Computed values

| formula | case | method | remark | ε_F − ε_c for the undoped host with a jellium background at matched electron concentration [eV] |
|---|---|---|---|---|
| SnO2 (P42/mnm) with I on 2.08% of the O sites (1.1×10²¹ cm⁻³) | periodic array of neutral dopants, at the undoped r2SCAN lattice, site symmetry m, no spin-orbit coupling | LAK on r2SCAN geometries | not checked against measurements; another form is close in energy, and other methods may prefer it | 1.253 |